* TiSiO₄ (P4̄2₁m), (100) facet, 6.6 Å thick: r²SCAN+D3(BJ)-ATM calculated band gap 2.61 eV
* NiAu₄Cu₃ (Pmmm), neutral Cu-on-Ni antisite defect, 32-atom supercell, elemental reference states: SevenNet-0 (machine-learned potential) defect formation energy -0.36 eV
* CaZn2Sn2 (I4/mmm), (100) surface, 9.0 Å film: r2SCAN meta-GGA density of states within about 0.2 eV of the Fermi level 0.368 states/eV per atom
* LaAuGe₂ (P2₁/m): r2SCAN meta-GGA volume 22.2 Å³ per atom
* UCoAs2 (P4/nmm): HSE06 hybrid DFT density of states within about 0.4 eV of the Fermi level 0.318 states/eV per atom, spin polarisation near the Fermi level 4.40 %, largest spin moment on one atom 1.593 μB
* NbWB (Cmcm): BEEF-vdW density of states within about 0.2 eV of the Fermi level 0.326 states/eV per atom
* InAlGa₃Sb₅ (Cm): r²SCAN+D4 (remark: doubtful: it includes the strain energy of another functional's geometry) energy of formation -0.21 eV per atom
* TaW3S4Se4 (Pmm2), Sb substituting for Se (next to 3 W), 1 in 8: MS1 density of states within about 0.4 eV of the Fermi level 0.439 states/eV per atom
* VSn₂S₆ (R3̄), sheet, 2-layer-thick film: r²SCAN+D3(BJ) (remark: doubtful: the cells may differ in a second way, such as a distortion that only some of them made, so their differences needn't come from the stated change) cleavage energy 0.24 J/m²
* Ca₂YZn₃, (110) film, around 8 Å in thickness: HSE06 hybrid DFT density of states within about 0.2 eV of the Fermi level 0.787 states/eV per atom
* TiPtTe₄ (P3̄m1), neutral Te-site vacancy (next to 3 Pt), 24-atom supercell, elemental reference states: PET-OMAD-S (machine-learned potential) (remark: doubtful: it includes the strain energy of another functional's geometry) defect formation energy 1.79 eV
* ScCuOS (R-3m), (11-20) surface, 5.4 Å film: r2SCAN meta-GGA calculated band gap 1.02 eV